DFT results

formula  symmetry  system  theory  E_form [eV]
NbZrCN  P4/mmm  neutral point defect O_i, 32-site supercell, all Δμ = 0 relative to the elemental phases  r²SCAN  0.66